La6SnS5 (lanthanum tin sulfide) (space group C2/m) by HSE06 => calculated VBM–CBM gap 0.00 eV
Ac6CdGe2S14 (space group P3) by r2SCAN+rVV10 => calculated VBM–CBM gap 2.57 eV
AgCu2F8 (space group I222) by HSE06 => calculated VBM–CBM gap 2.21 eV
intermetallic NaPtPb2 (space group Cmcm) by r²SCAN => calculated VBM–CBM gap 0.00 eV